Computed values

diffusion of the Al vacancy along the (10-14) twin boundary in corundum Al2O3, charge -3 / hybrid DFT (HSE06) (remark: not checked against measurements; no finite-size charge correction; the two grains differ in potential) / migration barrier along [-12-10]: 1.73 eV / migration barrier along [-2021]: 2.12 eV / lowest-direction migration energy relative to bulk: -0.46 eV